Calculated properties

- Al2PAs [Cm]: PBE+D3(BJ) (remark: doubtful: it includes the strain energy of another functional's geometry) relative energy vs. the Cc polymorph 0.58 meV per atom
- fluorite silicon dioxide: DFT (PBE) relative energy vs. the Cc polymorph 1270 meV per atom
- Janus SnSSe: LDA (VWN) (remark: doubtful: it includes the strain energy of another functional's geometry) relative energy vs. the Cc polymorph -107.4 meV per atom
- SiGe [P63/mmc]: PET-OMAD-S (machine-learned potential) relative energy vs. the Cc polymorph 263.7 meV per atom